Computed values

Crystal & Symmetry & System & measured & Functional & Result \\
\hline
VNO$_2$Cl$_6$ & Cmmm & - & - & HSE06+D3 & volume 22.6 Å³/atom \\
MnS2 & Fmm2 & - & MnS2 (hauerite, Pa-3): refractive index = 2.69 (at 671 nm) & r²SCAN-L & reflectance at 589 nm 31.94 %; refractive index at 589 nm 3.091; extinction coefficient at 589 nm 1.196; refractive index at 193 nm 1.359; extinction coefficient at 193 nm 1.218 \\
C$_{14}$H$_{10}$N$_2$ & P2$_1$/c & at a pressure of 1 GPa & - & HSE06+D3(BJ) & computed smallest direct gap 3.381 eV \\
PbHgZnTe3 & I4mm & at 1 GPa & - & AM05 & density of states within about 0.2 eV of the Fermi level 0.488 states/eV per atom \\